First-principles data

w-AlN, (B_Al + Ga_Al) complex, charge +1, spin 1/2, about C1 symmetry, nucleus: Al with 4 N at 1.86 to 1.88 Å, 1.88 Å from the atom with the most spin, the higher in isotropic coupling's size of 2 such | r2SCAN on HSE06 geometries (remark: the isotropic part lacks core polarization) | isotropic ²⁷Al hyperfine coupling a -29.0 MHz | axial ²⁷Al hyperfine coupling b (A∥ = a + 2b) 0.95 MHz
β-Ga2O3 (C2/m), Ca on Ga's site next to a vacancy of O, on the Ga site with 4 O neighbours at a mean 1.84 Å and the O site with 3 Ga neighbours at a mean 1.91 Å, net spin 2 μB at charge +3 and 1 μB at charge +2 | HSE06 hybrid DFT (remark: such values missed their lab check) | effective phonon energy (charge +3, along the +3/+2 configuration coordinate) 32 meV | relaxation energy (charge +2, from the geometry of charge +3) 1.29 eV | Huang Rhys factor (charge +2, from the geometry of charge +3) 31 | effective phonon energy (charge +2, along the +3/+2 configuration coordinate) 37 meV